Computed values

compound; symmetry; system; theory; remark; result
Ga1 Pt2 Y2; C2/c; -; r2SCAN; -; "main component Vzz of the EFG tensor at Pt 32.6 ×10²¹ V/m²; EFG asymmetry (Pt) 0.47"
Ni1 Pr1 Zn1; P-62m; neutral Zn vacancy (V_{Zn}), Zn-rich regime; r2SCAN; -; unrelaxed defect formation energy 1.64 eV
Co6 Ni1 Pt12; R-3; -; r2SCAN + spin-orbit coupling; -; "magnetic anisotropy constant K -1.77 MJ/m³; MAE -0.42 meV per magnetic atom"
Ir(111)/TiSi-terminated Ti5Si3(0001) interface; -; -; r2SCAN+rVV10; this method failed its lab check; Young–Dupré contact angle 38 degrees
Hf1 Ir2 Pt1; P4/mmm; -; r2SCAN; -; "main component Vzz of the EFG tensor at Hf -3.22 ×10²¹ V/m²; magnitude of the Hf quadrupole coupling constant 263 MHz; highest Hf NQR frequency 56.3 MHz; main component Vzz of the EFG tensor at Ir 5.11 ×10²¹ V/m²; EFG asymmetry (Ir) 0.34"
Ba1 O6 Pd1 Te1; P312; Ba-on-Pd antisite (Ba_{Pd}), reservoirs: phases into which the host would decompose; r2SCAN with HSE06 band edges; further charges may be stable; E_form (EF at midgap) 4.87 eV
Al1 C1 Cr3; Pm-3m; -; r2SCAN; -; θCW 128 K
monoclinic Bi4Ti3O12; -; Nb substituting for Ti (Nb_{Ti}), at (0.83, 0.25, 0.49) on Wyckoff site 2a, growth optimized to form this defect; r2SCAN with HSE06 band edges; further charges may be stable; E_form (EF at midgap) -0.34 eV